{"compound": "Bi4CaMg5", "space_group": "P-3m1, #164", "method": "HSE06 + SOC", "S (undoped, τ ∝ 1/DOS, 600 K) [μV/K]": 7, "S (undoped, τ ∝ 1/DOS, 900 K) [μV/K]": -13}
{"compound": "HfIN", "space_group": "R-3m, #166", "method": "HSE06 + SOC", "S (undoped, τ ∝ 1/DOS, 600 K) [μV/K]": 863}
{"compound": "Cu3S3TeV", "space_group": "R3m, #160", "method": "HSE06 + SOC", "S (undoped, τ ∝ 1/DOS, 900 K) [μV/K]": 841}
{"compound": "AuCaSb", "space_group": "P63mc, #186", "method": "r²SCAN + SOC", "remark": "The undoped crystal's own electrons and holes change the coefficient by 10 μV/K or more up to 10²⁰ per cm³ at 300 K, up to 10²⁰ at 600 K and up to 10²⁰ at 900 K, and the second set's often at heavier doping and lower temperature too. Those values, of which some even have their sign reversed, hang on the overlap, and on giving electrons and holes the same relaxation time. r2SCAN can close a real gap", "S (undoped, τ ∝ 1/DOS, 300 K) [μV/K]": -4, "S (undoped, τ ∝ 1/DOS, 600 K) [μV/K]": -7, "S (undoped, τ ∝ 1/DOS, 900 K) [μV/K]": 5}
{"compound": "Sb2Te3", "space_group": "P-3m1, #164", "method": "HSE06 + SOC", "S (undoped, τ ∝ 1/DOS, 300 K) [μV/K]": 71, "S (undoped, τ ∝ 1/DOS, 900 K) [μV/K]": 2}
{"compound": "CaP2", "space_group": "P21/c", "method": "r²SCAN + SOC", "remark": "The undoped crystal's own electrons and holes change the coefficient by 10 μV/K or more up to 10¹⁸ per cm³ at 900 K, and the second set's often at heavier doping and lower temperature too. Those values hang on the gap, and on giving electrons and holes the same relaxation time. r2SCAN usually makes a gap too narrow. HSE06 gives these bands a gap of 1.52 eV", "S (undoped, τ ∝ 1/DOS, 600 K) [μV/K]": 537, "S (undoped, τ ∝ 1/DOS, 900 K) [μV/K]": 364}
{"compound": "ordered CaTe0.8Se0.2", "space_group": "Immm, #71", "method": "HSE06 + SOC", "S (undoped, τ ∝ 1/DOS, 900 K) [μV/K]": 65}
{"compound": "As2K4Zn", "space_group": "R-3m, #166", "method": "r²SCAN + SOC", "remark": "The undoped crystal's own electrons and holes change the coefficient by 10 μV/K or more up to 10¹⁸ per cm³ at 900 K, and the second set's often at heavier doping and lower temperature too. Those values hang on the gap, and on giving electrons and holes the same relaxation time. r2SCAN usually makes a gap too narrow. HSE06 gives these bands a gap of 1.41 eV", "S (undoped, τ ∝ 1/DOS, 600 K) [μV/K]": -908}
{"compound": "CuPtRhS4", "space_group": "Imma, #74", "method": "HSE06 + SOC", "S (undoped, τ ∝ 1/DOS, 900 K) [μV/K]": -730}
{"compound": "Ta2Rh2InSb", "space_group": "I-42d", "method": "HSE06 + SOC", "S (undoped, τ ∝ 1/DOS, 600 K) [μV/K]": -292}
{"compound": "La5PPb3", "space_group": "P63/mcm, #193", "method": "r²SCAN + SOC", "remark": "The undoped crystal's own electrons and holes change the coefficient by 10 μV/K or more up to 10²⁰ per cm³ at 300 K, up to 10²¹ at 600 K and up to 10²¹ at 900 K, and the second set's often at heavier doping and lower temperature too. Those values, of which some even have their sign reversed, hang on the gap, and on giving electrons and holes the same relaxation time. r2SCAN can close a real gap", "S (undoped, τ ∝ 1/DOS, 300 K) [μV/K]": -7, "S (undoped, τ ∝ 1/DOS, 600 K) [μV/K]": 3, "S (undoped, τ ∝ 1/DOS, 900 K) [μV/K]": -7}
{"compound": "tetragonal BiLaOS2", "method": "HSE06 + SOC", "S (undoped, τ ∝ 1/DOS, 300 K) [μV/K]": -541}
{"compound": "SrYAgTe2Se", "space_group": "Cmcm", "method": "r²SCAN + SOC", "remark": "The undoped crystal's own electrons and holes change the coefficient by 10 μV/K or more up to 10¹⁸ per cm³ at 900 K, and the second set's often at heavier doping and lower temperature too. Those values hang on the gap, and on giving electrons and holes the same relaxation time. r2SCAN usually makes a gap too narrow. HSE06 gives these bands a gap of 1.37 eV", "S (undoped, τ ∝ 1/DOS, 600 K) [μV/K]": 19}
{"compound": "PSiZn", "space_group": "C2/m, #12", "method": "HSE06 + SOC", "S (undoped, τ ∝ 1/DOS, 300 K) [μV/K]": -98}
{"compound": "ScSnSe3", "space_group": "Cmc21", "method": "r²SCAN + SOC", "remark": "The undoped crystal's own electrons and holes change the coefficient by 10 μV/K or more up to 10²¹ per cm³ at 300 K, up to 10²¹ at 600 K and up to 10²¹ at 900 K, and the second set's often at heavier doping and lower temperature too. Those values, of which some even have their sign reversed, hang on the overlap, and on giving electrons and holes the same relaxation time. r2SCAN can close a real gap. HSE06 gives these bands no gap", "S (undoped, τ ∝ 1/DOS, 300 K) [μV/K]": 0, "S (undoped, τ ∝ 1/DOS, 600 K) [μV/K]": -1, "S (undoped, τ ∝ 1/DOS, 900 K) [μV/K]": -4}
{"compound": "HfSiTe", "space_group": "P4/nmm", "method": "HSE06 + SOC", "S (undoped, τ ∝ 1/DOS, 600 K) [μV/K]": 6}